Simulation summary

With LDA, we obtain for nickel indium antimonide (Ni3In2Sb) in P3m1 a ΔHf of -0.23 eV per atom.
With r²SCAN, from the Fermi surface, we obtain for L12 ScIr3 a mean free-carrier plasma frequency ωpl of 6.22 eV.
With r²SCAN+rVV10, we obtain for the (0001) surface of NaZnSnPS in R3m (remark: may be polar) a surface energy γ of 0.63 J/m2.
With r²SCAN+rVV10, we obtain for zirconium carbide (Zr3C2) in P-3m1 a maximum local magnetic moment of 0.07 μB, a μ_0M_s of 0.00 T, an abs(P(EF)) of 0.00 % and an energetic preference for ferromagnetism over the lowest-lying alternative ordering of -6 meV per magnetic atom.
With r2SCAN, we obtain for the (01-1) surface of ZnGa2TeS3 in P1 a surface energy γ of 0.47 J/m2.
With the study of doping limits (r²SCAN+rVV10, against HSE06's band edges), we obtain for Ca2TeSe in R-3m a p-type doping limit above the VBM of -0.62 eV, an n-type doping limit below the conduction band minimum of -1.18 eV and a higher of the two doping limits, each measured into the gap from its band edge of -0.62 eV.
With r2SCAN, we obtain for Th5Pt2In4 in Pbam a G of 33 GPa and a Young's modulus of 89 GPa.
With r2SCAN, we obtain for HfPt6Ag in R3m a ΔHf of -0.58 eV per atom.
Calculations on thallium lanthanum oxide (TlLaO3) in P3m1 with r2SCAN yield a magnetization M of 0.00 μB per atom.
Calculations on the (010) face of cadmium sulfide (CdS2) in P21/c with r²SCAN+rVV10 yield a surface energy γ of 0.49 J/m2.
Calculations on zirconium ruthenium beryllium silicide (ZrRuBeSi) in F-43m with PBEsol yield a volume of 13.8 Å3/atom.
Calculations on the (111) face of titanium iron ruthenium silicide (TiFeRuSi) in F-43m (NM calculation) with r2SCAN (remark: may be polar) yield a surface energy γ of 3.29 J/m2.